Simulation summary

According to r2SCAN+U+rVV10, Ag5Mn3Cl16 [No. 8] has an average volume per atom of 23.2 Å³ per atom.
At the r²SCAN level, Fe2Ni2Pd3 [No. 12] shows an average volume per atom of 13.1 Å³ per atom.